Simulation summary

reidite (SiZrO4) (I4_1/a), under an applied pressure of 3 GPa
functional: PET-OMat-S (machine-learned potential)
H − H(P-4m2): -512.1 meV atom⁻¹